Calculated properties

revTPSS run on As₂Se₃ in Pnma finished: calculated band gap = 0.86 eV; vs expt.: As2Se3 (amorphous): optical gap 1.7 eV (optical absorption edge)